Calculated properties

Phosphorus at the oxygen position in monoclinic HfO$_2$ in P2$_1$/c, no. 14 (O site type: 4 × Hf at mean 2.20 Å, spin polarization 0 μB at q = +3 and 1 μB at q = +2, metastable minimum used for q = +2) was studied in DD-r²SCAN (remark: it has rearranged away from the named sites; one charge is never the lowest (negative U)), where its mass-weighted displacement ΔQ between the charge states (+3/+2) equals 3.44 amu^½ Å and its largest displacement of an atom between the charge states (+3/+2) equals 0.24 Å.
Within LAK on r²SCAN geometries, an O atom (bonded to 2 In, 1 Ga and 1 Zn; 3.83 Å from the defect) at interstitial H (charge -1; as a hydroxyl; nearest metals Zn at 2.5 Å, Zn at 2.6 Å, Ga at 2.7 Å, Zn at 2.8 Å and Ga at 3.2 Å) in a-InGaZnO$_4$ (cooling rate 3 K/ps) (remark: such values missed their lab check; a learned potential made the glass; metals trap two of the electrons, and in HSE06 such forms are almost never as stable as charge +1; includes a lasting rearrangement of the glass; the sign means little, as η is near 1) is found to have a quadrupole coupling C_Q of ¹⁷O of 3.46 MHz.